DFT results

Crystal & Symmetry & System & Method & Remark & Result \\
\hline
Cs2CrHg2Br4 & I4/mmm & Cd substituting for Hg, 1 in 8 & PBEsol+DMFT & - & max. long-lived d moment (PM state) 3.961 μB; maximum equal-time d-shell moment 4.033 μB \\
Ba3HfFe2O9 & P-3m1 & - & PBEsol+DMFT & - & max. long-lived d moment (PM state) 3.881 μB; maximum equal-time d-shell moment 4.028 μB \\
tetragonal Fe₄Pt₅Ni₄(101) surface & I4/m, #87 & 3.4 Å slab & PBEsol+DMFT & - & max. long-lived d moment (PM state) 2.956 μB; maximum equal-time d-shell moment 3.073 μB \\
monoclinic Sr₂Mn₃As₂O₂ & C2/m, #12 & - & PBEsol+DMFT & - & max. long-lived d moment (PM state) 4.627 μB; maximum equal-time d-shell moment 4.664 μB \\
cubic MnFe₂Al & Fm3̄m, #225 & vanadium on the Mn site, 1 out of 8 & PBEsol+DMFT & not the ground state & max. long-lived d moment (PM state) 2.814 μB; maximum equal-time d-shell moment 3.152 μB \\
monoclinic CsFeI₂Br & C2/m, #12 & - & PBEsol+DMFT & - & max. long-lived d moment (PM state) 3.825 μB; maximum equal-time d-shell moment 3.851 μB \\
tetragonal Fe₇Ga & I4/mmm, #139 & neutral vacancy on the Ga sublattice (VGa), cell size N_atoms = 32 & PBEsol+DMFT & - & max. long-lived d moment (PM state) 2.302 μB; maximum equal-time d-shell moment 2.599 μB \\
tetragonal BaNiGa₃(100) surface & I4mm, #107 & 4.4 Å slab & PBEsol+DMFT & - & max. long-lived d moment (PM state) 0.086 μB; maximum equal-time d-shell moment 0.968 μB; mass enhancement m*/m 1.090 \\
Heusler MnCo₂Si & Fm3̄m, #225 & Mg on the Si site (MgSi), 1 out of 8 & PBEsol+DMFT & - & max. long-lived d moment (PM state) 3.321 μB; maximum equal-time d-shell moment 3.514 μB \\
kutnahorite (CaMnC₂O₆) & - & Fe on the Mn site (FeMn), 1 out of 4 & PBEsol+DMFT & - & max. long-lived d moment (PM state) 4.851 μB; maximum equal-time d-shell moment 4.867 μB \\
tetragonal NiCu₈(001) surface & I4/mmm, #139 & 3.6 Å slab & PBEsol+DMFT & - & max. long-lived d moment (PM state) 0.335 μB; maximum equal-time d-shell moment 0.969 μB; mass enhancement m*/m 1.524 \\
orthorhombic Zr₂TiO₄ & Fmmm, #69 & - & PBEsol+DMFT & - & max. long-lived d moment (PM state) 0.303 μB; maximum equal-time d-shell moment 1.453 μB; mass enhancement m*/m 1.316 \\
Co & P6/mmm & - & PBEsol+DMFT & - & max. long-lived d moment (PM state) 0.806 μB; maximum equal-time d-shell moment 1.615 μB; mass enhancement m*/m 2.309 \\
pyroxene SrCoGe₂O₆(001) surface & - & 10.5 Å slab & PBEsol+DMFT & - & max. long-lived d moment (PM state) 2.957 μB; maximum equal-time d-shell moment 2.968 μB \\
L12 PtNi₃ & - & Ir on the Pt site (IrPt), 1 out of 8 & PBEsol+DMFT & - & max. long-lived d moment (PM state) 0.314 μB; maximum equal-time d-shell moment 1.059 μB \\
tetragonal TiNbAl₂ & P4/mmm, #123 & neutral vacancy on the Nb sublattice (VNb), cell size N_atoms = 32 & PBEsol+DMFT & - & max. long-lived d moment (PM state) 0.189 μB; maximum equal-time d-shell moment 1.727 μB \\
tetragonal VSiSb & P4/nmm, #129 & Zr on the vanadium site (Zr_V), 1 out of 8 & PBEsol+DMFT & - & max. long-lived d moment (PM state) 0.168 μB; maximum equal-time d-shell moment 1.876 μB \\
rhombohedral MnPdTe₂ & R3m, #160 & P on the Te site (PTe) (next to 3 Mn and 1 Pd), 1 out of 14 & PBEsol+DMFT & - & max. long-lived d moment (PM state) 3.839 μB; maximum equal-time d-shell moment 3.951 μB \\
orthorhombic CrIn₂Se₄ & Imma, #74 & - & PBEsol+DMFT & - & max. long-lived d moment (PM state) 3.925 μB; maximum equal-time d-shell moment 4.056 μB \\
Fe5B2Si & Fmmm & - & PBEsol+DMFT & - & max. long-lived d moment (PM state) 0.867 μB; maximum equal-time d-shell moment 1.904 μB \\
Fe3Si & Fm-3m & - & PBEsol+DMFT & - & max. long-lived d moment (PM state) 2.357 μB; maximum equal-time d-shell moment 2.617 μB \\
rhombohedral Ta₅Nb₃C₈ & R3̄m, #166 & O on the C site (OC) (site 1 of 4), 12.5% O doping & PBEsol+DMFT & - & max. long-lived d moment (PM state) 0.099 μB; maximum equal-time d-shell moment 1.685 μB \\
rhombohedral Y₂Fe₁₇N₃ & - & neutral vacancy on the Fe sublattice (VFe) (site 2 of 4), cell size N_atoms = 44 & PBEsol+DMFT & - & max. long-lived d moment (PM state) 2.162 μB; maximum equal-time d-shell moment 2.579 μB \\
orthorhombic Ru₄CoNi₂ & Fmm2, #42 & - & PBEsol+DMFT & - & max. long-lived d moment (PM state) 0.470 μB; maximum equal-time d-shell moment 1.595 μB; mass enhancement m*/m 1.540 \\
orthorhombic Mn₂IrRh₂PtAlGa & I2₁2₁2₁, #24 & - & PBEsol+DMFT & - & max. long-lived d moment (PM state) 3.876 μB; maximum equal-time d-shell moment 3.992 μB \\
Mg2Sc2MnS6 & - & (110) film, about 10 Å thick (on the ordered crystal's own axes), with Se for the outermost S & PBEsol+DMFT & - & max. long-lived d moment (PM state) 4.745 μB; maximum equal-time d-shell moment 4.772 μB \\
NiHfAs2 & - & (100) film, about 10 Å thick (on the ordered crystal's own axes) & PBEsol+DMFT & - & max. long-lived d moment (PM state) 0.102 μB; maximum equal-time d-shell moment 0.992 μB; mass enhancement m*/m 1.159 \\
rhombohedral Fe₂CoNi₄ & R3m, #160 & Al on the Ni site (AlNi) (site 3 of 4), 25% Al doping & PBEsol+DMFT & - & max. long-lived d moment (PM state) 1.980 μB; maximum equal-time d-shell moment 2.456 μB \\
orthorhombic RbFe₂Te₃ & Cmcm, #63 & - & PBEsol+DMFT & - & max. long-lived d moment (PM state) 1.723 μB; maximum equal-time d-shell moment 2.312 μB \\
CaF2-type cobalt disilicide & - & - & PBEsol+DMFT & - & max. long-lived d moment (PM state) 0.047 μB; maximum equal-time d-shell moment 1.274 μB \\
hexagonal Ta₂NbVN₄(112̄0) surface & P6̄m2, #187 & 7.2 Å slab & PBEsol+DMFT & - & max. long-lived d moment (PM state) 0.870 μB; maximum equal-time d-shell moment 1.912 μB; mass enhancement m*/m 1.395 \\
orthorhombic MnAg₆Pt₂ & Immm, #71 & - & PBEsol+DMFT & - & max. long-lived d moment (PM state) 3.991 μB; maximum equal-time d-shell moment 4.066 μB \\